Computed values

Task: estimate the hybrid DFT (HSE06) result for ZrSiC2 [R3m, #160].
Answer: calculated widest band gap in the vicinity of the Fermi level 1.896 eV and calculated E_LUMO − E_HOMO 1.896 eV

Task: estimate the DFT (LDA) result for a neutral Cd monovacancy (VCd) in Cu2CdO4 [I41/amd, #141] (28 atoms per supercell).
Answer: calculated widest band gap in the vicinity of the Fermi level 0.207 eV